First-principles data

With r2SCAN+rVV10, we obtain for monoclinic (P21/c) ZrO2 with S on 3.12% of the anion sites (stress-free, Zr32O62S2 cell) (remark: not checked against measurements) a calculated band gap (counting any defect levels) of 2.86 eV.
With PBEsol on rescaled r2SCAN geometries, we obtain for the Ag_Cu–F_Cu defect pair in copper in No. 225 (3.02 Å pair in a 108-site cell, parent sites 3.57 Å apart, 4 host atoms common to both first shells) (remark: the same calculation in r2SCAN missed its lab check on indium's pairs in Cu and Ag) a binding energy (positive if they attract) of 0.009 eV.
With r2SCAN-D4//PBE0-D3(BJ), we obtain for the gas-phase reaction Te(iPr)2 + NH3 → Te(iPr)(NH2) + C3H8 (remark: not checked against measurements) a reaction enthalpy at 298 K of 19.0 kJ/mol.
Calculations on polar orthorhombic (Pca21) HfO2 with Er on 12.5% of the cation sites and compensating vacancies on 3.12% of the O sites (stress-free, one quasi-random Hf28Er4O62 cell) with r2SCAN+rVV10 yield a density of 10.225 g/cm³ and an effective polar phonon frequency of 290 cm-1.
With r²SCAN, we obtain for the 12 non-hydroxyl O atoms (those within 4 Å of the defect) at interstitial H (charge +1; as a hydroxyl; nearest metals Ga at 2.5 Å, Zn at 2.6 Å, Zn at 2.6 Å, Ga at 2.7 Å and In at 2.7 Å) in a-In–Ga–Zn–O with cation ratio In:Ga:Zn = 1:1:2 (remark: not checked against measurements; a learned potential made the glass; without the cell's charged background, about 0.2 eV higher per unit of positive charge) a mean initial-state O 1s binding-energy shift (relative to the same atoms without the defect) of 0.11 eV.
Calculations on the gas-phase ion-pair formation e⁻ + IrCp(C2Me2) → Ir(C2Me2)⁺ + Cp⁻ + e⁻ (C2Me2: 2-butyne) with PBE0-D3(BJ)//ωB97X-D3(BJ) (remark: not checked against measurements; a ground state's spin is unsure) yield a thermochemical threshold energy at 0 K of 10.01 eV.
Calculations on the initial uptake of MoCl5 after the inhibitor hexafluoroacetylacetone (enol) (100 Pa; a layer with a one-molecule gap in each cell wherever it stays) on W(110) (bare) against a-Si₃N₄ terminated by NH₂ at 4.3 per nm² and NH at 4.3 per nm² (at 10 Pa precursor) with transition-state theory on optB88-vdW//r2SCAN+rVV10 (no better than guessing on published processes) (remark: r2SCAN+rVV10 missed its lab check on sticking probabilities; first steps on ideal surfaces, not a film's selectivity; one patch of a glass that a learned potential made; the slab has a lower form; this approach missed its lab check on selectivity; uptake on Si3N4 is rough; uptake on W(110) may be too high) yield a log10 of the uptake rate on W(110) over that on Si3N4 (250 °C) of 2.6, a log10 of the uptake rate on W(110) over that on Si3N4 (400 °C) of 3.1 and a log10 of the uptake rate on W(110) over that on Si3N4 (550 °C) of 3.4.
With rev-vdW-DF2//r2SCAN+rVV10, we obtain for N₂O on the fluorinated β-Ga₂O₃(010) surface carrying 2.9 terminal and 8.7 bridging F atoms per nm² (coverage 0.73 × 10¹⁴ cm⁻², molecular state) (remark: not checked against measurements; the surface is metastable, as it has a lower form) an adsorption energy (negative if bound) of -0.45 eV.